Simulation summary

Compound  Symmetry  Functional  Result
O6TiZr2  Fddd  r²SCAN  G-modulus 46 GPa; E-modulus 127 GPa
In2MgN4Sr2  C2/m  r²SCAN  volume per atom 16.3 Å³/atom
Ca3O5Zr  Pm  r²SCAN  volume per atom 13.5 Å³/atom
Ga2NiS5Sc  R3m  r2SCAN+rVV10  net magnetic moment μ 0.12 μB per atom